{"formula": "ligand exchange [Cu(H2O)6]²⁺ + C2H2N3⁻ ⇄ [Cu(C2H2N3)(H2O)4]⁺ + 2 H2O in aqueous medium", "case": "ligand, in any protonation state: 1,2,3-triazole", "xc": "ωB97M-V/SMD//B3LYP-D4 with no outer waters", "remark": "this method missed its lab check; the method's mean absolute error on like measurements is 8.1 log units", "binding constant expressed as log10 K at 25 °C": 13.5, "standard Gibbs free energy change for the reaction at 25 °C [kJ mol⁻¹]": -77.1}
{"formula": "CH3C* → CH3* + C* on Mo(111)", "xc": "harmonic transition-state theory on RPBE//rev-vdW-DF2", "base-10 logarithm of the forward reaction rate constant in s⁻¹ at 200 °C": 3.5, "base-10 logarithm of the forward reaction rate constant in s⁻¹ at 300 °C": 5.2, "base-10 logarithm of the forward reaction rate constant in s⁻¹ at 400 °C": 6.5, "log10(k_rev/s⁻¹) at 300 °C, per site at unit coverages": 4.8}
{"formula": "m-phase Hf0.5Zr0.5O2 (P21/c) with a silicon content of 6.25% of all cations", "case": "ε_xx = ε_yy = -1% referred to the polar phase's (001) plane, this phase's own lowest-energy orientation, one SQS realization, Hf15Zr15Si2O64", "xc": "r²SCAN+rVV10", "remark": "the monoclinic phase is strongly distorted", "mean Bader charge on Si atoms [e]": 3.29, "mean Bader charge on Hf atoms [e]": 2.72, "mean Bader charge on Zr atoms [e]": 2.69, "mean Bader charge on O atoms [e]": -1.37}
{"formula": "bimolecular gas-phase abstraction step SiCl3 + SiBr4 → SiBrCl3 + SiBr3", "xc": "PW6B95-D3(BJ)//ωB97X-D3(BJ)", "remark": "the same calculation in ωB97M-V missed its lab check on activation energies", "enthalpy of activation at 298 K (doublet pathway, from separated reactants) [kJ mol⁻¹]": 22.9}
{"formula": "reaction Ru(dmpd)2* + O* → Ru(dmpd)* + CH3C(CH2)CHC(CH3)CH2O* on Ru(0001)", "case": "dmpd: 2,4-dimethylpentadienyl", "xc": "rev-vdW-DF2", "remark": "this method puts whole depositions too far uphill", "reaction energy E_rxn, non-interacting separate adsorbates [eV]": -2.22}
{"formula": "excess nitrogen atom in a-Ta2N", "case": "in one cell, at the most stable site, with nearby atoms Ta 2.08, Ta 2.09, Ta 2.10, Ta 2.18, Ta 2.28 Å away", "xc": "r²SCAN", "remark": "a learned potential made the glass", "vibration frequency of the softest of the three nitrogen modes in a static host [cm⁻¹]": 486, "frozen-host N vibrational frequency ν_2 (second of three in ascending order) [cm⁻¹]": 565, "N vib. freq. (highest of 3, fixed host) [cm⁻¹]": 646}
{"formula": "wurtzite aluminum nitride", "sg": "No. 186", "case": "Mg_Al, ground-state configuration in each charge state", "xc": "DD-r²SCAN", "remark": "not checked against measurements", "lowest eigenvalue of the elastic dipole tensor in charge state -1, with the Fermi level at the VBM (positive for lattice expansion) [eV]": -0.3, "middle principal elastic dipole moment at charge -1, Fermi level at VBM (sign convention: positive expands the crystal) [eV]": 11.2, "maximum principal elastic dipole, charge -1, E_F − E_VBM = 0 (positive for expansion) [eV]": 11.2}
{"formula": "cleavage of the Te(NCO)–NCO bond in gas-phase Te(NCO)2", "xc": "ωB97M-V//ωB97X-D3(BJ)", "remark": "not checked against measurements", "BDE at 0 K [eV]": 2.45}
{"formula": "gaseous SnMe2(OH)", "case": "name: hydroxodimethyltin", "xc": "CCSD(T)//ωB97X-D3(BJ)", "remark": "not checked against measurements", "IE_v [eV]": 7.55, "adiabatic ionization potential [eV]": 6.64, "E(neutral) − E(anion) with both at the neutral equilibrium geometry [eV]": 1.28, "adiabatic electron affinity (EA_a) [eV]": 1.93, "vertical photodetachment energy of the anion [eV]": 2.49}
{"formula": "vanadium disilicide (VSi2)", "sg": "No. 180", "case": "(10-10) surface, outer planes as cut: Si/Si2/V/Si2 at depths of 0.0/0.6/1.3/1.9 Å", "observed": "VSi2 (P6222): work function 3.2 eV (298 K)", "xc": "RPBE//rev-vdW-DF2", "remark": "not checked against measurements", "work function Φ [eV]": 4.5}
{"formula": "gaseous GeCl2(C2H4)", "case": "name: dichloro(ethylene)germanium", "xc": "binary-encounter-Bethe (BEB) theory on Hartree-Fock orbitals with an ωB97M-V threshold", "remark": "not checked against measurements", "electron-impact TICS at 10 eV [Å²]": 0.0762, "electron-impact TICS at 12 eV [Å²]": 0.540, "electron-impact TICS at 15 eV [Å²]": 2.38, "electron-impact TICS at 20 eV [Å²]": 5.86, "electron-impact TICS at 30 eV [Å²]": 10.6, "electron-impact TICS at 50 eV [Å²]": 14.2}
{"formula": "gas-phase reaction Al(CH3CH(CH3)O)(CH3)2 + Si(O)(OSiH3)2 → Al(OSi(CH3)(OSiH3)2)(CH3CH(CH3)O)(CH3)", "case": "second reactant: a molecular model of a silanone, which is an Si=O; surface modeled: silica", "xc": "ωB97X-D3(BJ)", "remark": "the new group bends back onto the metal, which a surface may not allow", "change in entropy from reactants to products at 298 K and 1 bar [J/(mol K)]": -242.1, "ΔZPE_rxn [kJ mol⁻¹]": 15.3}
{"formula": "amorphous InGaZnO4 with a surface OH density of 6.9 nm⁻²", "case": "surface O atom (bonded to Ga and In, and to In of the adsorbate; 0.5 Å below the adsorbate-free surface's top heavy atom) beside the adsorbed product of the step O-H* + In(acac)3 → O-In(acac)2* + Hacac, θ = 0.86 nm⁻²", "xc": "r²SCAN ΔSCF on r²SCAN+rVV10 geometries", "remark": "its lab check passed, but had no case like this; one small patch, and a learned potential made the glass; the surface is metastable, as it has a lower form; the product may have lower forms", "O 1s core-level binding energy (CLBE, from the surface's pre-adsorption vacuum level, aligned to one measured peak) [eV]": 534.73, "E_B(O 1s) − E_B(substrate O 1s) [eV]": 0.19, "O 1s BE shift from the substrate line (initial-state part only) [eV]": -0.12, "O 1s XPS shift due to final-state effects, measured from the substrate's own peak [eV]": 0.31}
{"formula": "gaseous RhCp(chd)", "case": "name: (1,3-cyclohexadiene)(cyclopentadienyl)rhodium", "xc": "r²SCAN-D4//ωB97X-D3(BJ)", "remark": "not checked against measurements", "IE_v [eV]": 7.02, "adiabatic ionization potential [eV]": 6.53}
{"formula": "gaseous TiCl3(iPr-amd)", "case": "iPr-amd: N,N'-diisopropylacetamidinato", "xc": "PBE0-D3(BJ)", "minimum Ti-Cl distance from the central atom to a ligand [Å]": 2.187, "d_max(Ti-Cl), center to ligand [Å]": 2.238, "minimum Ti-N distance from the central atom to a ligand [Å]": 2.024, "d_max(Ti-N), center to ligand [Å]": 2.066, "IAO net atomic charge on the central titanium atom [e]": 1.28, "QTAIM charge on the central Ti [e]": 2.15}
{"formula": "Bi_6 cluster supported on a WSe2 monolayer", "case": "lowest total energy among the structures sampled, no cluster-surface reaction", "xc": "rev-vdW-DF2", "remark": "the same calculation in r2SCAN+rVV10 missed its lab check", "energy gain per atom on clustering of isolated adatoms (positive if clustering is favourable) [eV]": 2.03, "detachment energy of one atom to an isolated adatom [eV]": 2.46, "E_b/n relative to isolated gas-phase atoms (positive = bound) [eV]": 2.37, "E_4 + E_2 − E_N (adsorbed clusters, N the total number of atoms) [eV]": 1.24, "E_3 + E_3 − E_N (adsorbed clusters, N the total number of atoms) [eV]": 2.38}